DFT results

compound	symmetry	system	method	remark	highest-frequency Γ mode without LO–TO splitting [cm-1]
hexagonal Mn3Ge	No. 194	biaxially strained by +2.4% in the (0001) plane, cell otherwise fixed	r²SCAN	without LO-TO splitting	252
TaNb2Sb3	No. 44	-	SevenNet-l3i5+D3(BJ) (machine-learned potential)	without LO-TO splitting	230
CuZnAs	No. 186	(11-20)-plane biaxial strain: +1.6%	HSE	without LO-TO splitting	223
CdCrF6	No. 148	-	HSE	without LO-TO splitting	652
InGa3P4	No. 6	pressurized to 6 GPa	GFN1-xTB (tight binding)	without LO-TO splitting	396
RhCu5	R32	-	PET-OMAD-S (machine-learned potential)	without LO-TO splitting	264
AlAsO4	No. 152	biaxially strained by +1.5% in the (0001) plane, cell otherwise fixed	GGA-PBEsol	without LO-TO splitting	992
Ta2V3	No. 69	-	GGA-PBEsol	without LO-TO splitting	248
Rb2PdSe2	No. 71	-	GGA-PBEsol	without LO-TO splitting	234
BaMg2SeS2	No. 71	uniaxially strained by -3% along [001]	r²SCAN	without LO-TO splitting	326
rock-salt TiC	No. 225	uniaxially strained by +0.75% along [001]	DFT-LDA	without LO-TO splitting	556
IrNi2GaB	No. 123	-	GGA-PBEsol	without LO-TO splitting	716